| Formula | Symmetry | Functional | Remark | Enthalpy of formation [eV/atom] |
|---|---|---|---|---|
| FeV2S6 | C2/m, No. 12 | HSE06+D3(BJ) | doubtful: it includes the strain energy of another functional's geometry | -0.77 |
| Pb2Cd3SeTe4 | I4mm, No. 107 | SevenNet-0 (machine-learned potential) | - | -0.37 |